When the (010) surface of YGe2 (Cmcm) (ending in Ge over Ge and, on the other side, ending in Y over Ge) is calculated with r²SCAN, the mean surface excess energy per unit area is 1.38 J/m2 and the average tensile surface stress (τ_11 + τ_22)/2 is 0.1 N/m.
We ran r²SCAN on the (10-11) surface plane of Co7Ge4 (P-6m2, No. 187) (terminated by half a layer of Ge over Co, Ge and 2 Co and, on the other side, terminated by half a layer of Ge over Co) and found that its mean surface excess energy per unit area is 1.62 J/m2 and its average tensile surface stress (τ_11 + τ_22)/2 is 0.9 N/m.
We ran r²SCAN+U on the (10-11) surface plane of PtNiSr3O6 (R-3c, No. 167) (terminated by O over SrNi and, on the other side, terminated by Sr over O) and found that its mean surface excess energy per unit area is 1.32 J/m2, its filled surface-state level above E_v is 0.40 eV, its E_CBM − E_SS (lowest unoccupied surface state) is 1.53 eV and its average tensile surface stress (τ_11 + τ_22)/2 is 0.7 N/m.
We ran r²SCAN on the (10-10) surface plane of Co6HfGe6 (P6/mmm, No. 191) (terminated by HfCo2Ge2 over 2 Ge and, on the other side, terminated by 2 Ge over 4 Co) and found that its mean surface excess energy per unit area is 1.79 J/m2 and its average tensile surface stress (τ_11 + τ_22)/2 is 1.8 N/m.
We ran r²SCAN on the (11-21) surface of Pd2Si (P-62m) (ending in PdSi over 3 Pd and, on the other side, ending in 2 Si over 2 Pd) and found that its mean surface excess energy per unit area is 1.46 J/m2 and its average tensile surface stress (τ_11 + τ_22)/2 is 1.9 N/m.
When the (10-11) surface plane of TiHfAs2 (P63mc, No. 186) (terminated by As over Hf and As and, on the other side, terminated by Hf over As) is calculated with r²SCAN, the mean surface excess energy per unit area is 1.39 J/m2 and the average tensile surface stress (τ_11 + τ_22)/2 is 0.9 N/m.
When the (102) surface of CuGa4AlTe8 (P-42m) (ending in Te over Ga2AlTe2 and, on the other side, ending in Te over CuGa2Te2) is calculated with r²SCAN+rVV10, the mean surface excess energy per unit area is 0.57 J/m2 and the average tensile surface stress (τ_11 + τ_22)/2 is 0.2 N/m.
When the (101) surface plane of IrRhVMg (P4mm, No. 99) (terminated by Mg over Ir and, on the other side, terminated by Rh over V) is calculated with r²SCAN, the mean surface excess energy per unit area is 2.26 J/m2 and the average tensile surface stress (τ_11 + τ_22)/2 is 1.8 N/m.
We ran r²SCAN on the (001) surface plane of Al3Au2Sr (C2/m, No. 12) (terminated by half a layer of Sr over Al and, on the other side, terminated by half a layer of Sr over Au) and found that its mean surface excess energy per unit area is 1.05 J/m2 and its average tensile surface stress (τ_11 + τ_22)/2 is 0.5 N/m.
We ran r²SCAN on the (10-11) surface plane of ZnBiF6 (P-31c, No. 163) (terminated by F over F, F and Bi and, on the other side, terminated by F over F, ZnF and Bi) and found that its mean surface excess energy per unit area is 0.32 J/m2 and its average tensile surface stress (τ_11 + τ_22)/2 is -0.2 N/m.
We ran r²SCAN on the (100) surface plane of IrMo3 (Pm-3n, No. 223) (terminated by Mo over Mo2Ir and, on the other side, terminated by Mo2Ir over Mo) and found that its mean surface excess energy per unit area is 3.00 J/m2 and its average tensile surface stress (τ_11 + τ_22)/2 is 3.0 N/m.
When the (11-20) surface plane of Bi2PdZr6 (P-62m, No. 189) (terminated by Zr over 2 Zr and, on the other side, terminated by 2 Zr over PdBi2) is calculated with r²SCAN, the mean surface excess energy per unit area is 1.46 J/m2 and the average tensile surface stress (τ_11 + τ_22)/2 is 0.5 N/m.
We ran r²SCAN on the (110) surface plane of Sn4CoFe (I422, No. 97) (terminated by half a layer of Sn over Sn and FeCo) and found that its mean surface excess energy per unit area is 0.59 J/m2 and its average tensile surface stress (τ_11 + τ_22)/2 is 2.1 N/m.
We ran r²SCAN on the (100) surface plane of AuLi2Ge (F-43m, No. 216) (terminated by LiGe over LiAu and, on the other side, terminated by LiAu over LiGe) and found that its mean surface excess energy per unit area is 0.98 J/m2 and its average tensile surface stress (τ_11 + τ_22)/2 is 0.6 N/m.
We ran r²SCAN on the (111) surface plane of D03 AlCu3 (terminated by Cu over Cu and Al and, on the other side, terminated by Cu over Al) and found that its mean surface excess energy per unit area is 1.86 J/m2 and its average tensile surface stress (τ_11 + τ_22)/2 is -0.3 N/m.
When the (100) surface plane of RhMnNb6 (Pm-3, No. 200) (terminated by Nb2Mn over Nb and, on the other side, terminated by Nb over Nb2Rh) is calculated with r²SCAN, the mean surface excess energy per unit area is 2.55 J/m2 and the average tensile surface stress (τ_11 + τ_22)/2 is 2.7 N/m.
We ran r²SCAN on the (010) surface of ScFe6Ga6 (Immm) (ending in ScGa4 over Ga and, on the other side, ending in Ga over 6 Fe) and found that its mean surface excess energy per unit area is 1.66 J/m2 and its average tensile surface stress (τ_11 + τ_22)/2 is 2.0 N/m.
We ran r²SCAN on the (010) surface of Sc3Se4 (Cmmm) (ending in ScSe2 over Sc2Se2 and, on the other side, ending in Sc2Se2 over ScSe2) and found that its mean surface excess energy per unit area is 0.58 J/m2 and its average tensile surface stress (τ_11 + τ_22)/2 is 1.1 N/m.
When the (101) surface plane of Pd2EuSi2 (I4/mmm, No. 139) (terminated by Eu over Pd and, on the other side, terminated by Pd over Si) is calculated with r²SCAN, the mean surface excess energy per unit area is 1.35 J/m2 and the average tensile surface stress (τ_11 + τ_22)/2 is 0.9 N/m.
When the (010) surface plane of ZnCa2Si3 (Fmmm, No. 69) (terminated by 1.5 Ca (out of 2 Ca) over ZnSi3 and, on the other side, terminated by 0.5 Ca (out of 2 Ca) over ZnSi3) is calculated with r²SCAN, the mean surface excess energy per unit area is 1.08 J/m2 and the average tensile surface stress (τ_11 + τ_22)/2 is 0.3 N/m.
We ran r²SCAN on the (110) surface plane of Rh5VMg2B2 (P4/mbm, No. 127) (terminated by half a layer of Rh over B and, on the other side, terminated by half a layer of Rh over Mg2Rh2B2) and found that its mean surface excess energy per unit area is 2.23 J/m2 and its average tensile surface stress (τ_11 + τ_22)/2 is 0.5 N/m.
We ran r²SCAN on the (110) surface plane of magnetite (Fe3O4) (Fd-3m, No. 227) (terminated by FeO2 over Fe2O2 and, on the other side, terminated by Fe2O2 over FeO2) and found that its mean surface excess energy per unit area is 1.24 J/m2 and its average tensile surface stress (τ_11 + τ_22)/2 is -0.7 N/m.
We ran r²SCAN on the (11-1) surface plane of NiSi3P2 (P1, No. 1) (terminated by 2 P over SiP and, on the other side, terminated by 2 Si over Si) and found that its mean surface excess energy per unit area is 1.19 J/m2 and its average tensile surface stress (τ_11 + τ_22)/2 is 1.3 N/m.
We ran r²SCAN+rVV10 on the (102) surface plane of Ga4MnMgSe8 (P-4, No. 81) (terminated by MgGa2Se3 over Se and, on the other side, terminated by Se over MnGa2Se3) and found that its mean surface excess energy per unit area is 0.67 J/m2, its filled surface-state level above E_v is 0.77 eV and its average tensile surface stress (τ_11 + τ_22)/2 is 0.2 N/m.
When the (331) surface of Sr2FeMoO6 (Fm-3m) (ending in 2 O (out of SrO3) over SrO (out of SrO3) and Mo and, on the other side, ending in 2 O (out of SrO3) over Fe, SrO (out of SrO3) and Mo) is calculated with r²SCAN, the mean surface excess energy per unit area is 1.16 J/m2 and the average tensile surface stress (τ_11 + τ_22)/2 is 0.0 N/m.
We ran r²SCAN on the (001) surface plane of CoLaC2 (Cc, No. 9) (terminated by half a layer of La over C and, on the other side, terminated by half a layer of La over Co) and found that its mean surface excess energy per unit area is 2.10 J/m2 and its average tensile surface stress (τ_11 + τ_22)/2 is 1.2 N/m.
We ran r²SCAN on the (110) surface of CaMgNi4 (F-43m) (ending in 2 Ni over CaMgNi2 and, on the other side, ending in CaMgNi2 over 2 Ni) and found that its mean surface excess energy per unit area is 1.60 J/m2 and its average tensile surface stress (τ_11 + τ_22)/2 is 0.9 N/m.
When the (11-21) surface plane of Al2Ag3La (P6/mmm, No. 191) (terminated by Ag over LaAg2Al2 and, on the other side, terminated by LaAg2Al2 over Ag) is calculated with r²SCAN, the mean surface excess energy per unit area is 1.05 J/m2 and the average tensile surface stress (τ_11 + τ_22)/2 is 1.3 N/m.
We ran r²SCAN on the (21-31) surface of Sr6Nb7O21 (R-3) (ending in Sr6O7 over Nb7O14 and, on the other side, ending in Nb7O14 over Sr6O7) and found that its mean surface excess energy per unit area is 1.20 J/m2 and its average tensile surface stress (τ_11 + τ_22)/2 is 1.3 N/m.
We ran r²SCAN+rVV10 on the (011) surface plane of BiGa4As3 (Amm2, No. 38) (terminated by Ga over Ga and 2 As and, on the other side, terminated by BiAs over 2 Ga) and found that its mean surface excess energy per unit area is 0.91 J/m2 and its average tensile surface stress (τ_11 + τ_22)/2 is 1.5 N/m.
We ran r²SCAN on the (100) surface plane of Ir2MnCr (P4/mmm, No. 123) (terminated by CrIr over MnIr and, on the other side, terminated by MnIr over CrIr) and found that its mean surface excess energy per unit area is 2.84 J/m2 and its average tensile surface stress (τ_11 + τ_22)/2 is 1.8 N/m.
When the (10-10) surface plane of CuNi3Sr2Si2 (P3m1, No. 156) (terminated by SrNiCu over 2 Si and, on the other side, terminated by SrNi2 over 2 Si) is calculated with r²SCAN, the mean surface excess energy per unit area is 1.54 J/m2 and the average tensile surface stress (τ_11 + τ_22)/2 is 0.7 N/m.